{"compound": "molybdenum(IV) telluride", "system": "atomically thin sheet", "method": "GGA-PBEsol", "ionisation energy [eV]": 4.94}
{"compound": "SnHgSeTe", "system": "atomically thin sheet, biaxially strained in plane by +2.25%", "method": "GGA-PBE", "remark": "doubtful", "ionisation energy [eV]": 4.95}
{"compound": "TiSSe", "system": "atomically thin sheet", "method": "GGA-PBEsol", "remark": "doubtful", "ionisation energy [eV]": 6.21}
{"compound": "Sb2SeTe2", "system": "atomically thin sheet", "method": "HSE", "remark": "doubtful", "ionisation energy [eV]": 5.08}